Calculated properties

Calculations on Li2Rb2SSe in P4mm with HSE06 yield a theoretical bandgap of 3.53 eV. Calculations on Sn2Pb2Te2SSe in Cm with WC yield a theoretical bandgap of 0.25 eV. With r²SCAN+SOC, we obtain for MoW2Nb3 in P2/m (+1.5% [001] uniaxial strain) a DOS near EF (about ±0.2 eV) of 0.630 states/eV per atom. Calculations on CaMgAsO4F in C2/c (at 8 GPa) with r2SCAN yield a lowest q = 0 optical phonon frequency ν_opt (minus sign if imaginary) of 58.30 cm^-1, a mean electronic dielectric constant ε∞ of 2.873 and a direction-averaged n(0) of 1.695. Experiment gives CaMgAsO4F (tilasite, C2/c) at ambient pressure a refractive index of 1.66 (single crystal, at 589 nm, single listed index). Calculations on In2Y2SeS5 in P1 with r2SCAN yield a static relative permittivity of 18.7. With r2SCAN, we obtain for TaIr2Ga in I4/mmm a DOS near EF (about ±0.2 eV) of 0.194 states/eV per atom and a ⟨vF⟩ of 4.564 10⁵ m/s. Calculations on AlRh2La2Si in P4mm with LDA (VWN) yield a DOS near EF (about ±0.2 eV) of 0.495 states/eV per atom. With rVV10, we obtain for VSc3O4Br4 in Fmm2 (external pressure of 3 GPa) (remark: without LO-TO splitting) a highest phonon wavenumber at q = 0 (without LO–TO splitting) of 654 cm^-1.